First-principles data

[r²SCAN+rVV10+SOC] Pb5Se3Te2 (Immm), (010) surface, 6.3 Å film (remark: doubtful: it includes the strain energy of another functional's geometry): surface energy = 0.25 J/m²
[DFT-HSE06] NiCu₂(101̄0) (P3̄m1), t_film = 10.8 Å (remark: doubtful: it includes the strain energy of another functional's geometry): surface energy = 1.75 J/m²
[DFT-PBEsol] PtPS(110) (P2₁3), t_film = 8.2 Å: surface energy = 0.82 J/m²
[DFT-r2SCAN] Eu₂PBr(112̄0) (R3̄m), t_film = 8.4 Å (remark: doubtful: it includes the strain energy of another functional's geometry): surface energy = 0.85 J/m²